Simulation summary

With TM, we obtain for the AgAuHf (100) surface in #129 (8.6 Å film) a calculated bandgap energy of 0.0 eV.

With HSE06, we obtain for the ZnCsBr3 (001) surface in #12 (5.8 Å film) a calculated bandgap energy of 5.5 eV.

With HSE06, we obtain for the Re4YSi2 (001) surface in #136 (8.2 Å film) a calculated bandgap energy of 0.0 eV.

With r²SCAN, we obtain for the TiTa2SiC4 (11-20) surface in #156 (4.9 Å film) a calculated bandgap energy of 0.3 eV.

With HSE06, we obtain for the Cu5Au (100) surface in #65 (9.2 Å film) a calculated bandgap energy of 0.0 eV.

Calculations on the A15 Fe (001) surface in #223 (11.6 Å film) with HSE06 yield a calculated bandgap energy of 0.0 eV. Measurements on bulk Fe (phase not stated) find a band gap of 0 eV (a metal, no gap).

Calculations on the (100) surface of Fe2Pd8Ag in C2/m (6.6 Å film) with r²SCAN yield a calculated bandgap energy of 0.0 eV.

With HSE06, we obtain for FrAuI2Cl in I4/mmm a calculated bandgap energy of 1.3 eV.